Relaxed structures from a DFT study of Pd at the Σ11 (332)[1-10] symmetric tilt grain boundary in bcc Mo

They can include metastable forms and reference structures, such as a clean host or a free molecule. Learned potentials proposed many of the starting structures, and made any amorphous part.

A periodic cell (Mo151Pd), relaxed in r2SCAN with the first 24 atoms held:
152
Lattice="8.9117 5.225 0 -8.9117 5.225 0 0 0 25.9668" pbc="T T T"
Mo 0 1.098 0.653
Mo -4.456 6.323 0.653
Mo 0 6.323 0.653
Mo 4.456 6.323 0.653
Mo -6.684 4.911 0.96
Mo -2.228 4.911 0.96
Mo 2.228 4.911 0.96
Mo 6.684 4.911 0.96
Mo -4.456 3.46 1.868
Mo 0 3.46 1.868
Mo 4.456 3.46 1.868
Mo 0 8.685 1.868
Mo 0 0.848 24.099
Mo -4.456 6.073 24.099
Mo 0 6.073 24.099
Mo 4.456 6.073 24.099
Mo -2.228 2.299 25.007
Mo 2.228 2.299 25.007
Mo -2.228 7.524 25.007
Mo 2.228 7.524 25.007
Mo -4.456 3.711 25.314
Mo 0 3.711 25.314
Mo 4.456 3.711 25.314
Mo 0 8.936 25.314
Mo -2.229 2.024 2.454
Mo 2.227 2.024 2.453
Mo -2.228 7.249 2.454
Mo 2.227 7.249 2.454
Mo -4.456 5.804 3.15
Mo 0 0.58 3.151
Mo 0 5.804 3.151
Mo 4.456 5.804 3.15
Mo -6.683 4.393 3.786
Mo -2.227 4.393 3.787
Mo 2.227 4.393 3.785
Mo 6.685 4.393 3.785
Mo -4.457 2.959 4.495
Mo 0 2.958 4.494
Mo 4.455 2.959 4.492
Mo -0.001 8.184 4.494
Mo -2.225 1.533 5.145
Mo 2.231 1.532 5.143
Mo -2.226 6.758 5.143
Mo 2.23 6.758 5.144
Mo 0.002 0.101 5.822
Mo -4.455 5.325 5.821
Mo 0.002 5.327 5.823
Mo 4.457 5.325 5.821
Mo -2.225 3.898 6.493
Mo 2.228 3.898 6.495
Mo -2.225 9.123 6.496
Mo 2.228 9.122 6.492
Mo 0.005 2.468 7.165
Mo -4.452 7.7 7.152
Mo 0.003 7.693 7.165
Mo 4.46 7.694 7.164
Mo -6.683 6.26 7.849
Mo -2.225 6.262 7.848
Mo 2.23 6.259 7.848
Mo 6.688 6.259 7.846
Mo -4.452 4.841 8.486
Mo -0.005 4.839 8.499
Mo 4.459 4.833 8.494
Mo 0.015 10.063 8.499
Mo -2.229 3.404 9.193
Mo 2.233 3.4 9.207
Mo -2.222 8.625 9.205
Mo 2.238 8.628 9.194
Mo 0.007 1.99 9.834
Mo -4.453 7.215 9.79
Mo 0.002 7.215 9.834
Mo 4.461 7.188 9.825
Mo 2.233 5.756 10.538
Mo 6.689 5.755 10.535
Mo -6.637 5.798 10.578
Mo -2.263 5.798 10.575
Mo -4.451 4.292 11.087
Mo -0.023 4.34 11.091
Mo 4.464 4.301 11.11
Mo 0.034 9.564 11.091
Mo -2.247 2.912 12.047
Mo 2.256 8.137 12.046
Mo 2.135 2.88 12.145
Mo -2.125 8.109 12.141
Mo -0.015 1.498 12.324
Pd -4.449 6.671 12.324
Mo 0.021 6.722 12.324
Mo 4.459 6.714 12.33
Mo 4.454 4.115 13.625
Mo -4.455 4.164 13.615
Mo -0.003 4.163 13.617
Mo 0.005 9.389 13.617
Mo -6.66 5.585 13.959
Mo -2.248 5.585 13.962
Mo 2.237 5.567 13.992
Mo 6.677 5.566 13.991
Mo 0.012 1.801 14.834
Mo -0.012 7.026 14.832
Mo 4.457 7.008 14.835
Mo -4.457 7.008 14.863
Mo -2.23 3.227 15.425
Mo 2.236 3.207 15.44
Mo -2.236 8.433 15.438
Mo 2.231 8.451 15.424
Mo -4.456 4.666 16.134
Mo -0.003 4.661 16.128
Mo 4.456 4.655 16.127
Mo 0.004 9.886 16.127
Mo -6.684 6.065 16.77
Mo -2.227 6.066 16.77
Mo 2.226 6.065 16.764
Mo 6.685 6.065 16.765
Mo 0.001 2.272 17.471
Mo -4.454 7.508 17.486
Mo 0 7.498 17.471
Mo 4.457 7.499 17.468
Mo -2.227 3.693 18.122
Mo 2.226 3.697 18.126
Mo -2.227 8.922 18.126
Mo 2.225 8.918 18.122
Mo -4.455 5.12 18.802
Mo 0.001 5.12 18.802
Mo 4.456 5.124 18.803
Mo 0.001 10.345 18.802
Mo -2.228 1.322 19.471
Mo 2.228 1.319 19.476
Mo -2.228 6.543 19.476
Mo 2.228 6.546 19.472
Mo -4.456 2.746 20.144
Mo -0.001 2.744 20.145
Mo 4.455 2.743 20.145
Mo -0.001 7.969 20.145
Mo -6.683 4.171 20.823
Mo -2.228 4.172 20.823
Mo 2.228 4.171 20.825
Mo 6.685 4.171 20.825
Mo -0.002 0.368 21.472
Mo -4.457 5.59 21.474
Mo -0.001 5.592 21.472
Mo 4.455 5.592 21.471
Mo -2.228 1.797 22.18
Mo 2.228 1.796 22.18
Mo -2.227 7.022 22.18
Mo 2.228 7.022 22.18
Mo -4.456 3.204 22.817
Mo -0.001 3.204 22.818
Mo 4.455 3.203 22.818
Mo 0 8.428 22.818
Mo -6.685 4.648 23.512
Mo -2.228 4.648 23.512
Mo 2.227 4.649 23.511
Mo 6.683 4.649 23.511

A periodic cell (Mo151Pd), relaxed in r2SCAN with the first 24 atoms held:
152
Lattice="8.9117 5.225 0 -8.9117 5.225 0 0 0 25.9668" pbc="T T T"
Mo 0 1.098 0.653
Mo -4.456 6.323 0.653
Mo 0 6.323 0.653
Mo 4.456 6.323 0.653
Mo -6.684 4.911 0.96
Mo -2.228 4.911 0.96
Mo 2.228 4.911 0.96
Mo 6.684 4.911 0.96
Mo -4.456 3.46 1.868
Mo 0 3.46 1.868
Mo 4.456 3.46 1.868
Mo 0 8.685 1.868
Mo 0 0.848 24.099
Mo -4.456 6.073 24.099
Mo 0 6.073 24.099
Mo 4.456 6.073 24.099
Mo -2.228 2.299 25.007
Mo 2.228 2.299 25.007
Mo -2.228 7.524 25.007
Mo 2.228 7.524 25.007
Mo -4.456 3.711 25.314
Mo 0 3.711 25.314
Mo 4.456 3.711 25.314
Mo 0 8.936 25.314
Mo -2.229 2.006 2.448
Mo 2.227 2.004 2.447
Mo -2.229 7.229 2.448
Mo 2.226 7.23 2.447
Mo -0.002 0.559 3.155
Mo -4.457 5.785 3.154
Mo 0 5.784 3.154
Mo 4.455 5.785 3.154
Mo -6.684 4.361 3.788
Mo -2.226 4.362 3.789
Mo 2.229 4.362 3.787
Mo 6.683 4.363 3.787
Mo -4.458 2.922 4.49
Mo -0.001 2.923 4.491
Mo 4.453 2.922 4.491
Mo -0.001 8.149 4.492
Mo 2.225 1.488 5.146
Mo -2.225 6.714 5.147
Mo -2.225 1.489 5.152
Mo 2.225 6.713 5.151
Mo -0.004 0.05 5.821
Mo -4.456 5.274 5.82
Mo 0.004 5.275 5.821
Mo 4.455 5.281 5.81
Mo -2.225 3.84 6.494
Mo 2.227 3.841 6.5
Mo -2.229 9.067 6.5
Mo 2.223 9.065 6.496
Mo -4.455 7.629 7.149
Mo 0.01 2.407 7.169
Mo -0.008 7.634 7.168
Mo 4.456 7.625 7.158
Mo -6.689 6.189 7.843
Mo -2.224 6.191 7.842
Mo 2.225 6.189 7.864
Mo 6.684 6.19 7.862
Mo 4.455 4.77 8.446
Mo -4.456 4.734 8.474
Mo 0.006 4.769 8.495
Mo -0.006 9.995 8.495
Mo -2.225 3.315 9.195
Mo 2.271 3.34 9.228
Mo 2.225 8.54 9.195
Mo -2.27 8.565 9.227
Mo -4.457 7.027 9.747
Mo 0.023 1.898 9.793
Mo -0.024 7.123 9.794
Mo 4.455 7.088 9.806
Mo -6.669 5.653 10.627
Mo -2.241 5.653 10.628
Mo 2.185 5.652 10.68
Mo 6.73 5.653 10.682
Pd 4.459 4.116 10.992
Mo -4.456 4.199 11.008
Mo 0.002 4.224 11.009
Mo -0.001 9.449 11.008
Mo 0.014 1.501 12.294
Mo -4.453 6.737 12.262
Mo -0.007 6.725 12.295
Mo 4.458 6.673 12.293
Mo -2.229 2.867 12.584
Mo 2.24 2.895 12.583
Mo -2.228 8.118 12.583
Mo 2.242 8.091 12.58
Mo -4.447 4.296 13.53
Mo 0.014 4.302 13.54
Mo 4.46 4.291 13.536
Mo 0 9.527 13.539
Mo -6.673 5.734 14.076
Mo -2.228 5.735 14.077
Mo 2.238 5.718 14.09
Mo 6.685 5.718 14.087
Mo 0.009 1.934 14.797
Mo -4.451 7.168 14.787
Mo 0.001 7.159 14.797
Mo 4.46 7.154 14.784
Mo -2.224 3.328 15.43
Mo 2.235 3.331 15.436
Mo -2.224 8.557 15.435
Mo 2.235 8.553 15.429
Mo -4.451 4.76 16.128
Mo 0.003 4.757 16.135
Mo 4.461 4.771 16.14
Mo 0.006 9.983 16.135
Mo -6.68 6.167 16.777
Mo -2.226 6.166 16.776
Mo 2.231 6.17 16.782
Mo 6.688 6.17 16.782
Mo 0.003 2.363 17.467
Mo -4.452 7.591 17.465
Mo 0.005 7.588 17.467
Mo 4.459 7.594 17.467
Mo -2.226 3.778 18.129
Mo 2.232 3.776 18.131
Mo -2.226 9 18.131
Mo 2.232 9.003 18.129
Mo -4.453 5.198 18.804
Mo 0.002 5.197 18.805
Mo 4.458 5.196 18.803
Mo 0.002 10.421 18.805
Mo -2.226 1.389 19.481
Mo 2.23 1.39 19.478
Mo -2.227 6.615 19.478
Mo 2.229 6.615 19.482
Mo -4.455 2.802 20.143
Mo 0 2.802 20.145
Mo 4.457 2.802 20.147
Mo 0.001 8.027 20.145
Mo -6.683 4.223 20.827
Mo -2.228 4.223 20.826
Mo 2.228 4.223 20.827
Mo 6.685 4.223 20.827
Mo 0 0.407 21.477
Mo -4.456 5.633 21.476
Mo -0.001 5.633 21.477
Mo 4.455 5.632 21.477
Mo -2.228 1.832 22.181
Mo 2.228 1.832 22.181
Mo -2.227 7.057 22.181
Mo 2.229 7.057 22.181
Mo -4.456 3.228 22.82
Mo -0.001 3.227 22.819
Mo 4.455 3.228 22.818
Mo 0 8.453 22.819
Mo -6.684 4.667 23.513
Mo -2.229 4.668 23.513
Mo 2.227 4.667 23.514
Mo 6.683 4.667 23.514

A periodic cell (Mo151Pd), relaxed in r2SCAN with the first 24 atoms held:
152
Lattice="8.9117 5.225 0 -8.9117 5.225 0 0 0 25.9668" pbc="T T T"
Mo 0 1.098 0.653
Mo -4.456 6.323 0.653
Mo 0 6.323 0.653
Mo 4.456 6.323 0.653
Mo -6.684 4.911 0.96
Mo -2.228 4.911 0.96
Mo 2.228 4.911 0.96
Mo 6.684 4.911 0.96
Mo -4.456 3.46 1.868
Mo 0 3.46 1.868
Mo 4.456 3.46 1.868
Mo 0 8.685 1.868
Mo 0 0.848 24.099
Mo -4.456 6.073 24.099
Mo 0 6.073 24.099
Mo 4.456 6.073 24.099
Mo -2.228 2.299 25.007
Mo 2.228 2.299 25.007
Mo -2.228 7.524 25.007
Mo 2.228 7.524 25.007
Mo -4.456 3.711 25.314
Mo 0 3.711 25.314
Mo 4.456 3.711 25.314
Mo 0 8.936 25.314
Mo -2.229 7.246 2.448
Mo -2.229 2.022 2.457
Mo 2.227 2.021 2.453
Mo 2.226 7.246 2.452
Mo -0.002 0.577 3.152
Mo -4.456 5.804 3.152
Mo -0.001 5.803 3.153
Mo 4.456 5.801 3.152
Mo -6.683 4.389 3.787
Mo -2.228 4.389 3.792
Mo 2.228 4.39 3.787
Mo 6.684 4.388 3.784
Mo -4.459 2.956 4.494
Mo -0.001 2.955 4.495
Mo 4.455 2.954 4.495
Mo -0.001 8.18 4.495
Mo -2.227 1.529 5.148
Mo 2.225 1.528 5.144
Mo -2.226 6.755 5.143
Mo 2.233 6.754 5.144
Mo -0.003 0.095 5.818
Mo -4.455 5.321 5.824
Mo 0 5.322 5.824
Mo 4.459 5.32 5.819
Mo -2.228 3.894 6.496
Mo 2.221 3.894 6.498
Mo -2.228 9.113 6.499
Mo 2.235 9.117 6.499
Mo -0.006 2.466 7.17
Mo -4.457 7.689 7.161
Mo 0.005 7.69 7.16
Mo 4.466 7.69 7.169
Mo -6.69 6.253 7.837
Mo -2.229 6.264 7.836
Mo 2.235 6.253 7.839
Mo 6.686 6.233 7.85
Mo -4.434 4.841 8.502
Mo -0.019 4.843 8.501
Mo 4.465 4.83 8.489
Mo -0.004 10.055 8.489
Mo -2.227 3.38 9.223
Mo 2.214 3.401 9.19
Mo -2.226 8.574 9.237
Mo 2.248 8.627 9.189
Mo 0.004 1.976 9.831
Mo -4.502 7.224 9.806
Mo 0.049 7.226 9.807
Mo 4.457 7.201 9.831
Mo -6.68 5.759 10.545
Mo 2.229 5.758 10.547
Mo 6.687 5.731 10.563
Pd -2.225 5.874 10.679
Mo -4.481 4.296 11.083
Mo 0.028 4.294 11.081
Mo 4.447 4.317 11.068
Mo 0.016 9.542 11.068
Mo -2.225 2.959 11.993
Mo 2.259 2.847 12.091
Mo 2.203 8.072 12.095
Mo -0.018 1.482 12.329
Mo -4.398 6.683 12.294
Mo -0.052 6.681 12.293
Mo 4.479 6.708 12.33
Mo -2.223 8.138 12.615
Mo -4.471 4.153 13.603
Mo 0.021 4.154 13.603
Mo 4.472 4.177 13.597
Mo -0.011 9.404 13.596
Mo -6.674 5.597 13.982
Mo -2.224 5.577 13.986
Mo 2.224 5.596 13.981
Mo 6.687 5.654 14.01
Mo 0.015 1.819 14.84
Mo -4.466 7.044 14.804
Mo 0.016 7.045 14.803
Mo 4.446 7.043 14.84
Mo -2.226 3.237 15.429
Mo 2.241 3.236 15.431
Mo -2.225 8.45 15.448
Mo 2.221 8.461 15.431
Mo -4.451 4.678 16.123
Mo 0.002 4.677 16.123
Mo 4.459 4.674 16.128
Mo 0.003 9.899 16.127
Mo -6.678 6.082 16.77
Mo -2.225 6.082 16.759
Mo 2.225 6.081 16.77
Mo 6.685 6.085 16.775
Mo 0.007 2.286 17.468
Mo -4.451 7.511 17.469
Mo 0.002 7.511 17.468
Mo 4.456 7.511 17.469
Mo -2.226 3.707 18.123
Mo 2.231 3.709 18.122
Mo -2.226 8.932 18.126
Mo 2.229 8.933 18.123
Mo -4.45 5.131 18.797
Mo -0.001 5.131 18.798
Mo 4.457 5.132 18.804
Mo 0.002 10.357 18.804
Mo -2.226 1.335 19.473
Mo 2.229 1.33 19.473
Mo -2.226 6.555 19.475
Mo 2.229 6.555 19.474
Mo -4.456 2.753 20.145
Mo 0.001 2.753 20.144
Mo 4.454 2.751 20.143
Mo 0.002 7.976 20.143
Mo -6.682 4.178 20.822
Mo -2.227 4.18 20.825
Mo 2.229 4.179 20.822
Mo 6.685 4.178 20.823
Mo -0.001 0.372 21.472
Mo -4.456 5.598 21.471
Mo -0.001 5.597 21.472
Mo 4.455 5.597 21.472
Mo -2.227 1.802 22.18
Mo 2.229 1.801 22.18
Mo -2.227 7.028 22.18
Mo 2.228 7.027 22.181
Mo -4.456 3.207 22.817
Mo 0.001 3.207 22.817
Mo 4.455 3.207 22.818
Mo 0.001 8.431 22.818
Mo -6.685 4.651 23.512
Mo -2.229 4.651 23.512
Mo 2.228 4.65 23.512
Mo 6.683 4.651 23.513

A periodic cell (Mo151Pd), relaxed in r2SCAN with the first 24 atoms held:
152
Lattice="8.9117 5.225 0 -8.9117 5.225 0 0 0 25.9668" pbc="T T T"
Mo 0 1.098 0.653
Mo -4.456 6.323 0.653
Mo 0 6.323 0.653
Mo 4.456 6.323 0.653
Mo -6.684 4.911 0.96
Mo -2.228 4.911 0.96
Mo 2.228 4.911 0.96
Mo 6.684 4.911 0.96
Mo -4.456 3.46 1.868
Mo 0 3.46 1.868
Mo 4.456 3.46 1.868
Mo 0 8.685 1.868
Mo 0 0.848 24.099
Mo -4.456 6.073 24.099
Mo 0 6.073 24.099
Mo 4.456 6.073 24.099
Mo -2.228 2.299 25.007
Mo 2.228 2.299 25.007
Mo -2.228 7.524 25.007
Mo 2.228 7.524 25.007
Mo -4.456 3.711 25.314
Mo 0 3.711 25.314
Mo 4.456 3.711 25.314
Mo 0 8.936 25.314
Mo -2.229 2.032 2.454
Mo 2.228 2.034 2.454
Mo -2.229 7.258 2.454
Mo 2.227 7.258 2.456
Mo 0.001 0.59 3.15
Mo 4.455 5.814 3.15
Mo -4.455 5.815 3.15
Mo 0 5.816 3.151
Mo -6.684 4.408 3.785
Mo -2.228 4.407 3.788
Mo 2.227 4.407 3.786
Mo 6.685 4.407 3.787
Mo -4.454 2.976 4.495
Mo -0.002 2.976 4.494
Mo 4.459 2.977 4.493
Mo -0.003 8.202 4.493
Mo -2.226 1.553 5.141
Mo 2.232 1.556 5.143
Mo -2.226 6.779 5.146
Mo 2.23 6.782 5.143
Mo 0.005 0.126 5.823
Mo -4.457 5.351 5.822
Mo 0.002 5.351 5.823
Mo 4.454 5.35 5.823
Mo -6.677 3.926 6.492
Mo -2.225 3.929 6.498
Mo 2.225 3.926 6.492
Mo 6.687 3.928 6.495
Mo -0.001 2.498 7.163
Mo -4.451 7.728 7.167
Mo 0.003 7.728 7.166
Mo 4.465 7.724 7.164
Mo -6.679 6.299 7.846
Mo -2.226 6.3 7.842
Mo 2.229 6.3 7.846
Mo 6.686 6.293 7.847
Mo -4.446 4.881 8.499
Mo -0.002 4.881 8.499
Mo 4.452 4.88 8.491
Mo 0.013 10.105 8.491
Mo -2.222 3.434 9.202
Mo 2.217 3.442 9.191
Mo -2.223 8.676 9.203
Mo 2.249 8.667 9.193
Mo -0.006 2.039 9.836
Mo -4.452 7.268 9.829
Mo 0.003 7.268 9.827
Mo 4.47 7.265 9.836
Mo -6.651 5.829 10.543
Mo 2.207 5.829 10.543
Mo -2.223 5.843 10.55
Mo 6.69 5.785 10.552
Mo -4.441 4.402 11.131
Mo -0.002 4.401 11.129
Mo 4.401 4.41 11.094
Mo 0.066 9.635 11.097
Mo -2.225 2.938 12.033
Mo 2.239 2.922 11.998
Mo 2.222 8.147 11.999
Pd -2.225 8.442 12.156
Mo 0 1.512 12.332
Mo 4.465 6.738 12.331
Mo -4.405 6.767 12.335
Mo -0.049 6.766 12.332
Mo -4.479 4.104 13.63
Mo 0.017 4.106 13.628
Mo 4.479 4.103 13.641
Mo -0.027 9.327 13.644
Mo -2.228 5.488 13.847
Mo -6.7 5.52 13.926
Mo 2.244 5.521 13.927
Mo 6.684 5.58 14
Mo 0 1.744 14.856
Mo -4.478 6.951 14.854
Mo 0.019 6.951 14.853
Mo 4.452 6.969 14.856
Mo -2.229 3.186 15.419
Mo 2.236 3.182 15.43
Mo -2.229 8.389 15.402
Mo 2.218 8.405 15.432
Mo -4.456 4.623 16.129
Mo -0.001 4.623 16.128
Mo 4.452 4.62 16.13
Mo 0.002 9.845 16.13
Mo -6.688 6.034 16.767
Mo -2.23 6.033 16.753
Mo 2.228 6.034 16.768
Mo 6.682 6.03 16.769
Mo -0.002 2.241 17.472
Mo -4.453 7.467 17.47
Mo -0.003 7.466 17.469
Mo 4.458 7.466 17.472
Mo -2.229 3.668 18.122
Mo 2.226 3.666 18.121
Mo -2.229 8.888 18.114
Mo 2.227 8.891 18.122
Mo -4.455 5.094 18.797
Mo -0.002 5.094 18.797
Mo 4.456 5.094 18.802
Mo 0 10.319 18.802
Mo -6.685 6.523 19.473
Mo -2.229 6.522 19.471
Mo 2.227 6.522 19.472
Mo 6.683 6.523 19.473
Mo -4.457 2.725 20.146
Mo -0.001 2.725 20.146
Mo 4.456 2.724 20.145
Mo -0.002 7.949 20.145
Mo -6.683 4.154 20.823
Mo -2.228 4.156 20.822
Mo 2.227 4.154 20.822
Mo 6.684 4.153 20.822
Mo -0.001 0.352 21.473
Mo -4.457 5.579 21.472
Mo -0.002 5.579 21.472
Mo 4.454 5.577 21.473
Mo -2.227 1.785 22.179
Mo 2.228 1.784 22.181
Mo -2.227 7.011 22.18
Mo 2.229 7.01 22.18
Mo -4.457 3.195 22.816
Mo -0.001 3.195 22.816
Mo 4.454 3.196 22.816
Mo -0.001 8.42 22.816
Mo -6.684 4.642 23.513
Mo -2.228 4.642 23.512
Mo 2.227 4.641 23.512
Mo 6.683 4.642 23.512

A periodic cell (Mo151Pd), relaxed in r2SCAN with the first 24 atoms held:
152
Lattice="8.9117 5.225 0 -8.9117 5.225 0 0 0 25.9668" pbc="T T T"
Mo 0 1.098 0.653
Mo -4.456 6.323 0.653
Mo 0 6.323 0.653
Mo 4.456 6.323 0.653
Mo -6.684 4.911 0.96
Mo -2.228 4.911 0.96
Mo 2.228 4.911 0.96
Mo 6.684 4.911 0.96
Mo -4.456 3.46 1.868
Mo 0 3.46 1.868
Mo 4.456 3.46 1.868
Mo 0 8.685 1.868
Mo 0 0.848 24.099
Mo -4.456 6.073 24.099
Mo 0 6.073 24.099
Mo 4.456 6.073 24.099
Mo -2.228 2.299 25.007
Mo 2.228 2.299 25.007
Mo -2.228 7.524 25.007
Mo 2.228 7.524 25.007
Mo -4.456 3.711 25.314
Mo 0 3.711 25.314
Mo 4.456 3.711 25.314
Mo 0 8.936 25.314
Mo -2.229 2.015 2.454
Mo 2.228 2.019 2.453
Mo -2.229 7.246 2.458
Mo 2.227 7.244 2.455
Mo -4.459 5.8 3.15
Mo 0.001 0.575 3.155
Mo 0.001 5.801 3.151
Mo 4.455 5.8 3.155
Mo -6.683 4.385 3.785
Mo -2.227 4.388 3.787
Mo 2.228 4.385 3.785
Mo 6.685 4.384 3.787
Mo 4.459 2.95 4.495
Mo -4.457 2.951 4.493
Mo 0 2.951 4.491
Mo -0.003 8.175 4.496
Mo -2.227 1.525 5.146
Mo -2.228 6.745 5.147
Mo 2.235 1.524 5.154
Mo 2.224 6.75 5.154
Mo 0 0.089 5.815
Mo -4.457 5.314 5.819
Mo 0.004 5.315 5.819
Mo 4.458 5.314 5.815
Mo -2.225 3.869 6.49
Mo 2.231 3.883 6.488
Mo -2.226 9.109 6.498
Mo 2.226 9.108 6.49
Mo 0.002 2.457 7.164
Mo -4.432 7.692 7.183
Mo -0.02 7.692 7.182
Mo 4.46 7.683 7.165
Mo -6.69 6.245 7.836
Mo -2.227 6.22 7.836
Mo 2.238 6.243 7.837
Mo 6.686 6.22 7.852
Mo -4.466 4.82 8.483
Mo 0.016 4.82 8.484
Mo 4.448 4.835 8.49
Mo 0.014 10.061 8.492
Mo -2.224 3.4 9.191
Mo 2.229 3.376 9.207
Mo 2.233 8.601 9.207
Pd -2.225 8.539 9.416
Mo -0.002 1.98 9.829
Mo -4.522 7.157 9.802
Mo 0.07 7.157 9.803
Mo 4.466 7.205 9.827
Mo -2.225 5.804 10.517
Mo -6.707 5.729 10.575
Mo 2.256 5.728 10.574
Mo 6.685 5.822 10.551
Mo 4.523 4.294 11.037
Mo -0.06 9.519 11.036
Mo -4.443 4.296 11.079
Mo -0.006 4.296 11.078
Mo -2.222 2.931 12.081
Mo 2.236 2.864 12.112
Mo 2.229 8.086 12.115
Mo -0.022 1.477 12.328
Mo -4.446 6.696 12.274
Mo -0.005 6.696 12.276
Mo 4.481 6.7 12.325
Mo -2.224 8.062 12.597
Mo -4.468 4.195 13.614
Mo 0.018 4.197 13.614
Mo 4.458 4.193 13.58
Mo 0.006 9.421 13.577
Mo -6.683 5.612 14.008
Mo -2.225 5.607 14.014
Mo 2.236 5.609 14.004
Mo 6.688 5.656 14.023
Mo 0.012 1.844 14.823
Mo -4.46 7.07 14.8
Mo 0.01 7.07 14.799
Mo 4.449 7.069 14.821
Mo -2.226 3.255 15.429
Mo 2.237 3.251 15.433
Mo -2.224 8.471 15.437
Mo 2.224 8.476 15.433
Mo -4.451 4.693 16.129
Mo 0.003 4.693 16.128
Mo 4.46 4.689 16.124
Mo 0.002 9.914 16.124
Mo -6.68 6.097 16.769
Mo -2.226 6.098 16.763
Mo 2.229 6.098 16.768
Mo 6.685 6.099 16.77
Mo 0.005 2.3 17.466
Mo -4.451 7.526 17.465
Mo 0.001 7.526 17.464
Mo 4.456 7.524 17.466
Mo -2.226 3.719 18.126
Mo 2.232 3.722 18.123
Mo -2.226 8.945 18.125
Mo 2.228 8.947 18.123
Mo -4.452 5.142 18.8
Mo 0 5.142 18.8
Mo 4.457 5.143 18.803
Mo 0.002 10.368 18.803
Mo -2.227 1.344 19.472
Mo 2.229 1.341 19.472
Mo -2.226 6.566 19.474
Mo 2.228 6.566 19.473
Mo -4.456 2.761 20.144
Mo 0.001 2.761 20.144
Mo 4.454 2.76 20.142
Mo 0.002 7.986 20.143
Mo -6.683 4.186 20.823
Mo -2.227 4.187 20.826
Mo 2.229 4.186 20.823
Mo 6.685 4.186 20.823
Mo -0.001 0.379 21.471
Mo -4.456 5.604 21.471
Mo -0.001 5.604 21.471
Mo 4.455 5.604 21.471
Mo -2.227 1.807 22.179
Mo 2.229 1.806 22.179
Mo -2.227 7.034 22.179
Mo 2.228 7.031 22.18
Mo -4.457 3.21 22.817
Mo 0 3.21 22.817
Mo 4.456 3.21 22.817
Mo -0.001 8.435 22.817
Mo -6.685 4.654 23.51
Mo -2.229 4.654 23.51
Mo 2.228 4.654 23.51
Mo 6.682 4.654 23.512
